[GGA-PBE] orthorhombic F9 In1 Sc2 [Cmmm, orthorhombic]: electron band mass = 1.11 m0
[GGA-PBEsol] Fe2Co [R32], -2.25% biaxial strain in the (0001) plane, other dimensions held: N(E) within ~0.2 eV of EF = 1.333 states/eV per atom, avg. in-plane stress (+ = tension) = -19.68 GPa
[PET-MAD-S 1.6 (machine-learned potential)] tetragonal N3 Ti2 Zr1 [I4/mmm, tetragonal], +2% biaxial strain in the (001) plane, other dimensions held: frequency of the lowest Γ-point optical mode (negative values denote imaginary frequencies) = 158.6 cm-1
[GGA-PBE] Zr2HfO6 [P-3m1]: electron band mass = 0.92 m0
[GGA-PBE] cubic Ge1 Ti1 [Fm-3m, cubic]: average volume per atom = 17.5 Å3/atom
[rVV10] S4 Sn1 Ti1, two-dimensional crystal: electron affinity = 6.47 eV
[GGA-PBEsol] orthorhombic F3 Fe2 O1 [Pmn21, orthorhombic] (remark: not the ground state; doubtful): magnetic moment per atom = 1.50 Bohr magnetons per atom
[PET-OMAD-S (machine-learned potential)] monoclinic Al1 B2 Ga3 N6 [Cm, monoclinic]: frequency of the lowest Γ-point optical mode (negative values denote imaginary frequencies) = 82.14 cm-1
[GGA-PBEsol] tetragonal Ir1 Mn6 N2 Ni1 [P4/mmm, tetragonal], at 2.5 GPa: N(E) within ~0.2 eV of EF = 1.212 states/eV per atom
[GFN1-xTB (tight binding)] PdCo3Si4 [R3]: bulk modulus K = 163 GPa
[PBE+D3(BJ)] MgIn3 [Cmmm] (remark: doubtful: the k-mesh, or the interpolation on it, may be too coarse): N(E) within ~0.2 eV of EF = 0.408 states/eV per atom, mean Fermi velocity ⟨vF⟩ = 10.04 10⁵ m/s
[GGA-PBE] tetragonal Co1 Fe2 Mn1 Ni8 [P4mm, tetragonal]: calculated electronic band gap = 0.00 eV
[DFT-LDA] orthorhombic Al1 Cu9 Ir1 Pt1 [Imm2, orthorhombic]: N(E) within ~0.4 eV of EF = 0.380 states/eV per atom
[RPBE] tetragonal Ag2 As1 Na1 S4 [I-42m, tetragonal]: calculated electronic band gap = 1.14 eV
[PET-OMat-S (machine-learned potential)] tetragonal Ba2 Cu1 Se6 W1 [I4/m, tetragonal]: elastic tensor component C44 = 4.62 GPa, ν_VRH = 0.379, longitudinal wave velocity of the polycrystalline aggregate = 3.137 km s⁻¹, transverse acoustic velocity vT in polycrystalline form = 1.383 km s⁻¹, Debye temperature (elastic) = 155.7 K
[HSE06@PBE] Br2 Mo1 O2, two-dimensional crystal, -0.5% biaxial strain in its plane: calculated electronic band gap = 2.58 eV